compound & symmetry & system & theory & result \\
\hline
Pt2CuZn & I4/mmm & - & optB86b-vdW & DOS near EF (about ±0.2 eV) 0.358 states/eV per atom; average band velocity magnitude at EF 7.867 10⁵ m/s \\
Si₄TiZr₃ & Pm & - & HSE06 & DOS near EF (about ±0.2 eV) 0.183 states/eV per atom \\
S₃SnTeTi & P3m1 & - & r²SCAN+D3(BJ) & DOS near EF (about ±0.2 eV) 0.520 states/eV per atom \\
Fe2Si & P-3m1 & +2.25% shear strain between [0001] and [11-20] & LDA (VWN) & DOS near EF (about ±0.2 eV) 0.653 states/eV per atom; electron spin polarization in an energy window around EF 39.74 %; highest spin moment of any atom 2.435 Bohr magnetons \\
NbNi6Cd & P4/mmm & - & LDA & DOS near EF (about ±0.2 eV) 0.807 states/eV per atom \\
CMgY₃ & Pm3̄m & under uniaxial strain of +3% in the [110] direction & LDA & DOS near EF (about ±0.2 eV) 1.358 states/eV per atom \\
C₂Pb₅Si & R3m & - & HSE06 & DOS near EF (about ±0.2 eV) 0.212 states/eV per atom \\
Ca₂Ga₃Ge & Cm & - & r²SCAN-L & DOS near EF (about ±0.2 eV) 0.353 states/eV per atom \\
RuPt & P4/mmm & - & PBEsol & DOS near EF (about ±0.2 eV) 1.339 states/eV per atom; average band velocity magnitude at EF 4.839 10⁵ m/s \\
AsHf & R3m & - & HSE06 & DOS near EF (about ±0.2 eV) 0.132 states/eV per atom \\
B₄VZr₂ & Immm & - & HSE06 & DOS near EF (about ±0.2 eV) 0.365 states/eV per atom \\
BaF₂Sr & R3̄m & (0001) biaxial strain, ε = -1.5% & optB86b-vdW & DOS near EF (about ±0.2 eV) 0.307 states/eV per atom; average band velocity magnitude at EF 2.467 10⁵ m/s; strain energy per atom 3.123 meV per atom; direction-averaged in-plane stress σip (positive for tension) -1.090 GPa \\
BiIn3S2Te4 & R3m & on the lattice of BiSc3S2Te4 & r²SCAN+D3(BJ)-ATM+SOC & DOS near EF (about ±0.2 eV) 0.145 states/eV per atom \\
MgYZn₄ & Immm & - & HSE06 & DOS near EF (about ±0.2 eV) 0.350 states/eV per atom \\
HfPd2 & Fddd & - & PBEsol & DOS near EF (about ±0.2 eV) 0.293 states/eV per atom; free-carrier plasma energy averaged over all directions 2.983 eV; direction-averaged ρλ 31.62 10⁻¹⁶ Ω m² \\
CuS₄V₂ & Imm2 & - & HSEsol & DOS near EF (about ±0.2 eV) 0.453 states/eV per atom \\
AgMgZn₂ & P4/mmm & - & LDA+SOC & DOS near EF (about ±0.2 eV) 0.292 states/eV per atom; average band velocity magnitude at EF 11.49 10⁵ m/s \\
B2 GaRh & - & - & HSE12s & DOS near EF (about ±0.2 eV) 0.249 states/eV per atom; average band velocity magnitude at EF 6.743 10⁵ m/s \\
Cu₂SnY₂ & Cmmm & - & PBEsol & DOS near EF (about ±0.2 eV) 0.711 states/eV per atom; Hill shear modulus 37.37 GPa; polycrystalline Young's modulus (Hill) 97.29 GPa; free-carrier plasma energy averaged over all directions 4.123 eV; direction-averaged ρλ 13.27 10⁻¹⁶ Ω m²; Hill-averaged Poisson ratio 0.302 \\
AuInNi & Imma & under uniaxial strain of +1% in the [010] direction & OFR2 & DOS near EF (about ±0.2 eV) 0.455 states/eV per atom; strain energy per atom 0.334 meV per atom; applied uniaxial stress (σ > 0 for tension) 0.750 GPa \\
SrAgO2 & P4/mmm & +1.6% uniaxial strain along [001] & r²SCAN+D4 & DOS near EF (about ±0.2 eV) 0.149 states/eV per atom; strain energy per atom 1.609 meV per atom; applied uniaxial stress (σ > 0 for tension) 2.165 GPa \\
HfSi₂ & Cmcm & fixed NbSi₂ cell & r2SCAN & DOS near EF (about ±0.2 eV) 0.183 states/eV per atom \\
LaAg2Al2 & I4/mmm & +1.5% biaxial strain in the (110) plane, other dimensions held & HSE06 & DOS near EF (about ±0.2 eV) 0.467 states/eV per atom; strain energy per atom 5.216 meV per atom; direction-averaged in-plane stress σip (positive for tension) 2.422 GPa \\
NiAs-type PtSn & P63/mmc & - & BLYP & DOS near EF (about ±0.2 eV) 0.470 states/eV per atom; average band velocity magnitude at EF 8.078 10⁵ m/s \\